Computed values

According to PBE, Al₂B₃N₅ [R3m] has a mean electron mass of 0.45 m_e.
According to r²SCAN, Ga₂AlP₃ [I-4m2] (remark: doubtful) has a mean electron mass of 0.36 m_e.
At the PBE level, GeSc₂Se₂Te₂ [Imm2] (-3.6% uniaxial strain along [001], other dimensions held) shows a mean electron mass of 0.44 m_e.
At the LDA level, scandium tantalate [P-4m2] (at 7.5 GPa) shows a mean electron mass of 0.60 m_e.
At the PBE level, ordered Al₀.₅Ga₀.₅P [P3m1] (remark: doubtful: the k-points may have missed a band edge, or a crossing of bands) shows a mean electron mass of 0.15 m_e.
At the PBE level, TiHfSr₂O₆ [P4/mmm] (remark: doubtful) shows a mean electron mass of 0.69 m_e.
According to r²SCAN, HfSnO₄ [P-42₁m] (-3% uniaxial strain along [110]) has a mean electron mass of 0.45 m_e.
According to PBEsol, SnMgGe2N4 [Cm] (-1.2% biaxial strain in the (001) plane) (remark: doubtful: the k-points may have missed a band edge, or a crossing of bands) has a mean electron mass of 0.55 m_e.
At the PBEsol level, delafossite AlAuO₂ [R-3m] shows a mean electron mass of 0.58 m_e.
According to LDA, ordered AlTe₀.₅Se₀.₅ [R3m] (remark: doubtful) has a mean electron mass of 0.38 m_e.
Experimentally, unstrained SiC (phase not stated) has an electron mass of 0.6 m_e (mean value). According to GFN1-xTB (tight binding), 24R-silicon carbide [R3m] (+3% biaxial strain in the (0001) plane) has a mean electron mass of 0.62 m_e.
According to PBEsol, PbGeTi₂O₆ [P4/mmm] (at 20 GPa) (remark: doubtful) has a mean electron mass of 0.58 m_e.
At the r²SCAN level, BiTaO4 [Cmmm] shows a mean electron mass of 0.67 m_e.
According to LDA, SrCaZr2O6 [P4/mmm] has a mean electron mass of 0.48 m_e.
At the mBJ level, Al2PAs [R3m] shows a mean electron mass of 0.37 m_e.
At the PBEsol level, MgRbBO₃ [P6₃/mmc] shows a mean electron mass of 0.41 m_e.
At the GLLB-SC level, silicon diselenide [I-42d] (on the lattice of SiS2) shows a mean electron mass of 0.41 m_e.
According to PBEsol, a 2D form of molybdenum disulphide (+1.5% uniaxial strain along a shortest lattice vector) has a mean electron mass of 0.43 m_e.
At the LDA level, Sc₅SbSe₄Te₅ [Cm] (remark: doubtful: the gap is so narrow that the bands may be inverted) shows a mean electron mass of 0.53 m_e.
At the PBE level, SnPb₆S₇ [R-3] (remark: doubtful) shows a mean electron mass of 0.15 m_e.
At the LDA level, CdI2-type MgI2 [P-3m1] (-1% biaxial strain in the (0001) plane) shows a mean electron mass of 0.41 m_e.
Measurements on SiO2 (amorphous) find an electron mass of 0.5 m_e (film, tunnelling effective mass, thermally grown thin oxide, Fowler-Nordheim tunnelling). At the PBE level, high quartz (silica) (-2% biaxial strain in the (11-20) plane) shows a mean electron mass of 0.52 m_e.
According to PBE, B₂AlAs₃ [Imm2] has a mean electron mass of 0.35 m_e.
At the PBE level, orthorhombic cadmium metastannate (+0.75% uniaxial strain along [010]) shows a mean electron mass of 0.14 m_e.
At the PBEsol level, BST50 [P4/mmm] shows a mean electron mass of 0.55 m_e.
According to r²SCAN+rVV10, Cr₂YLaO₆ [R3] (remark: doubtful) has a mean electron mass of 1.00 m_e.
At the PBE level, Al₃PAsSb [Imm2] (on the lattice of Ga3PAsSb) (remark: doubtful) shows a mean electron mass of 0.18 m_e.
In experiments on TiO2 (anatase, I41/amd), the electron mass is 1 m_e (smallest effective mass, slightly oxygen-deficient). According to WC, baddeleyite-type titanium dioxide [P2₁/c] has a mean electron mass of 1.83 m_e.
According to PBE, NiLa₂O₄ [Fmmm] (+3% shear strain between [110] and [001]) has a mean electron mass of 0.59 m_e.
At the PBEsol level, Cd2SSe [P3m1] (+1.5% uniaxial strain along [11-20], other dimensions held) shows a mean electron mass of 0.08 m_e.
At the r²SCAN level, Ga₃InZn₂O₈ [R-3m] (on the lattice of Zn2InAl3O8) shows a mean electron mass of 0.27 m_e.
At the PBE level, Mg₄As₂O₉ [P-3] (P-3 order with 67% unlike pairs) shows a mean electron mass of 0.36 m_e.